First-principles data

crystal  system  functional  mean NN distance [Å]  thickness d from the bottommost to the topmost atom [Å]  nearest-neighbor distance between a substituted site and the rest of the film [Å]
RhBi  (10-10) film, approximately 7 Å thick, with Mg on the outermost Bi sites  DFT (PBE)  2.678  5.050  2.666